DFT results

TiAgAl5 (space group P4/mmm) by r2SCAN => formation energy -0.13 eV atom⁻¹
PbSn4Si3 (space group R3m) by MS2 => formation energy 0.28 eV atom⁻¹